Calculated properties

Y5Mo2S12 in C2/m by PBEsol => volume per atom 22.0 A^3/atom
Sc5Se4S in Immm, neutral Se vacancy (site 2 of 2), 30-atom cell by MS-PBEl => electronic density of states near the Fermi level (within about 0.4 eV) 0.592 states/eV per atom
LaCuIn2, thin film exposing the (001) face, slab thickness of about 11 Å, indexed in the ordered cell, In atoms nearest the surface replaced with Al by r2SCAN => electronic density of states near the Fermi level (within about 0.2 eV) 0.662 states/eV per atom
Ca2AgN(110) surface in Cmcm, 10.4 Å slab by PET-OMAD-S (machine-learned potential) => specific surface energy 0.96 J/m²
Ta3Nb5Co8 in Cm by HSE06 => calculated bandgap energy 0.00 eV
LaRhGe in P63/mmc by r2SCAN+SOC => electronic density of states near the Fermi level (within about 0.2 eV) 0.883 states/eV per atom
Ti3Zn2Ga(110) surface in P4/mmm, 4.0 Å slab by PBEsol => specific surface energy 1.83 J/m²
Sc3Rh4Ga in R-3m, Al(Ga) center, site fraction 1/4 by r2SCAN+rVV10 (remark: doubtful: it includes the strain energy of another functional's geometry) => ΔE_sub -0.44 eV
LaRh6Sn4 in P-6m2 by PBEsol => bulk modulus 163 GPa
Ge2STe in R3m, (11-20) surface, 6.0 Å film by HSE06 => ionization potential 4.93 eV
Pd4Ni2Ge2Si in Amm2, Zn(Pd) center (site 1 of 3), site fraction 1/16 by r2SCAN+rVV10+SOC => electronic density of states near the Fermi level (within about 0.4 eV) 0.216 states/eV per atom
Pt12PdIn3 in P4/mmm, neutral V(In) center (site 2 of 2), 32-atom host supercell by r2SCAN+SOC => electronic density of states near the Fermi level (within about 0.4 eV) 0.840 states/eV per atom
Co2AlSi2 in P-3m1, Ir(Co) center, site fraction 1/18 by r2SCAN+rVV10 (remark: doubtful: it includes the strain energy of another functional's geometry) => ΔE_sub -0.07 eV
Ac2O3 in P-3m1, neutral V(O) center (4-fold site), 30-atom supercell, Ac-rich conditions by r2SCAN+D3(BJ) (remark: doubtful: it includes the strain energy of another functional's geometry) => E_form 0.88 eV
SnGe5C2 in P1, neutral V(Sn) center, 32-atom host supercell by optB88-vdW => electronic density of states near the Fermi level (within about 0.4 eV) 0.184 states/eV per atom
Nb8Ni(100) surface in I4/mmm, 19.1 Å slab by PBEsol => E_vac − E_F 3.75 eV
Hf4Bi2SbP in P-3m1, Ag(Sb) center, site fraction 1/4 by SevenNet-0 (machine-learned potential) => ΔE_sub 1.99 eV
Au3GaSn in P21/m, (010) surface, 4.2 Å film by r2SCAN => specific surface energy 0.62 J/m²
Mg2In5Bi in Pbam by PBEsol => volume per atom 24.9 A^3/atom
RaAs2O6 in P-31m, (10-11) surface, 7.0 Å film by PET-MAD-S 1.6 (machine-learned potential) => specific surface energy 0.46 J/m²
ZnAlAsS(11-20) surface in R3m, 9.8 Å slab by HSE06 => calculated bandgap energy 2.34 eV
MgIrO4(001) surface in P21/c, 5.0 Å slab by r2SCAN => average nearest-neighbor distance 1.876 Å, film thickness measured between the outermost atomic centers 4.292 Å, minimum interatomic distance 1.788 Å
B2 NiAl, Ag(Ni) center, site fraction 1/16 by MS1 => electronic density of states near the Fermi level (within about 0.4 eV) 0.412 states/eV per atom
Co6ZrSi4 in P-6m2, neutral Si(Co) center (12-fold site), supercell size: 33 atoms, reference: pure elements by r2SCAN => E_form 0.88 eV
In4Al4As5Sb3 in Cm, neutral Al(As) center (site 3 of 5), supercell size: 32 atoms, reference: pure elements by vdW-DF-C09 (remark: doubtful: it includes the strain energy of another functional's geometry) => E_form 1.71 eV
FeCu2Al4 in I4/mmm by OFR2 => electronic density of states near the Fermi level (within about 0.4 eV) 0.491 states/eV per atom
SiAsS, neutral V(As) center in a sheet, 36-atom host supercell by HSE06 => vertical height h between the lowest and highest atoms 3.227 Å, average outward breathing displacement of the defect's nearest neighbours -0.314 Å, maximum host-atom displacement Δr_max 0.871 Å
LaAu3In4 in P4/mmm, neutral V(In) center, supercell size: 32 atoms, reference: pure elements by r2SCAN => E_form 1.35 eV
ScBiSb2S6 in Cm by HSE06+D3(BJ) (remark: doubtful: it includes the strain energy of another functional's geometry) => excess enthalpy over a mechanical mixture of C2/m BiSbS3 and C2/m ScSbS3 10.54 meV/atom
Ba2AuIn3Al4 in P-4m2, Si(In) center (4-fold site), 6.67% Si doping by HISS => electronic density of states near the Fermi level (within about 0.4 eV) 0.301 states/eV per atom
Sb2S3, sheet by PBEsol => a 3.808 Å, b lattice parameter 10.74 Å, average nearest-neighbor distance 2.510 Å, vertical height h between the lowest and highest atoms 4.960 Å, mean shortest distance from S to any other atom 2.523 Å
KLi2F3 in I4/mmm by PBEsol => volume per atom 11.5 A^3/atom